First-principles data

Within r2SCAN with HSE06 band edges, the MoIr/ZnO (10-10) interface (remark: this method failed its lab check) is found to have an electron barrier of 0.01 eV and a hole barrier of 2.49 eV.
R-3m Pt3Te4(0001) on R-3m MgCN2(01-12) was studied in r2SCAN+rVV10 with HSE06 band edges (remark: this method failed a lab check: a barrier's change between two metals on one substrate), where its electron barrier equals 3.59 eV and its hole barrier equals 1.44 eV.
Within r2SCAN with HSE06 band edges, the V₂AlC/AlAs (001) interface (remark: this method failed its lab check) is found to have an electron barrier of 0.79 eV and a hole barrier of 1.20 eV.
the Pd₇Se₄ (100) [P2₁2₁2]/ZnGeP₂ (100) [I-42d] interface was studied in r2SCAN+rVV10 with HSE06 band edges (remark: this method failed a lab check: a barrier's change between two metals on one substrate), where its electron barrier equals 1.16 eV and its hole barrier equals 0.71 eV.
Within r2SCAN+rVV10 with HSE06 band edges, the TiAl₃ (001) [I4/mmm]/TiO₂ (112) [I4₁/amd] interface (remark: this method failed a lab check: a barrier's change between two metals on one substrate) is found to have an electron barrier of 0.26 eV and a hole barrier of 3.33 eV.
Within r2SCAN with HSE06 band edges, the Mo/Ga₂AsP (110) interface (remark: this method failed a lab check: a barrier's change between two contacts on one III–V crystal; this method failed a lab check: a barrier's change between two nitrides or other such compounds on Si or Ge) is found to have an electron barrier of 0.88 eV and a hole barrier of 0.93 eV.
Cu(111) on BN(110) (zinc blende structure) was studied in r2SCAN+rVV10 with HSE06 band edges, where its electron barrier equals 2.67 eV.
Cmcm TiSi2(010) on F-43m BeS(110) was studied in r2SCAN+rVV10 with HSE06 band edges (remark: this method failed a lab check: a barrier's change between two metals on one substrate), where its electron barrier equals 1.50 eV and its hole barrier equals 2.58 eV.
Within r2SCAN with hybrid band edges, GaN covered by a-La₀.₇Ba₀.₃O₁.₁₆N₀.₁₃ (remark: a learned potential made the glass; this method failed a lab check: barrier for electrons) is found to have an electron barrier of 0.725 eV.
Within r2SCAN+rVV10 with HSE06 band edges, the Nb₃B₄ (101) [Immm]/InSe (0001) [R3m] interface (remark: this method failed a lab check: a barrier's change between two metals on one substrate) is found to have an electron barrier of 0.50 eV and a hole barrier of 0.62 eV.
Ge covered by a-Al₀.₈Dy₀.₂O₁.₅ was studied in r2SCAN with hybrid band edges (remark: a learned potential made the glass; this method failed its lab check; 4f levels left out), where its electron barrier equals 2.745 eV and its hole barrier equals 3.46 eV.
4H-SiC covered by a-Ba₀.₇Hf₀.₃O₀.₇₉N₀.₃₄ was studied in r2SCAN with hybrid band edges (remark: a learned potential made the glass; this method failed a lab check: barrier for electrons), where its electron barrier equals -0.431 eV.
Within r2SCAN+rVV10 with HSE06 band edges, the TiN (001)–GaN (11−20) interface is found to have an electron barrier of 0.79 eV. Experimentally, TiN on GaN has a Schottky barrier for electrons of 0.46 eV (single crystal, (0001) face, 273 K, n-type, sputtered contact film also contains alpha-Ti, current-voltage).
the GdSi₂/Si (100) interface, with La segregation was studied in r2SCAN with HSE06 band edges (remark: this method failed its lab check; 4f levels left out), where its electron barrier equals 0.45 eV and its hole barrier equals 0.67 eV.
Within r2SCAN with HSE06 band edges, the NbGe₂/GaN (10-10) interface (remark: this method failed its lab check) is found to have an electron barrier of 0.70 eV and a hole barrier of 2.45 eV.
amorphous Sn0.6Ta0.4O2.2 on GaN was studied in r2SCAN with hybrid band edges (remark: a learned potential made the glass; this method failed a lab check: barrier for electrons), where its electron barrier equals 0.011 eV.